Computed values

NbRuCoGa (F-43m), on the lattice of NbRuCoAl | PET-OMat-S (machine-learned potential) | polycrystalline longitudinal elastic wave velocity v_l: 5.489 km/s | isotropic aggregate V_S: 2.546 km/s | Debye temperature from elastic constants: 352.4 K
monoclinic CH7P7O4 (Pc) | LDA (remark: doubtful: it includes the strain energy of another functional's geometry) | formation energy from the elements: -0.5 eV/atom